Simulation summary

[DFT-r2SCAN] Sn2Ge3Si7 (Cm): a = 13.33 Å, cell parameter along the b axis = 4.018 Å, lattice constant c = 11.39 Å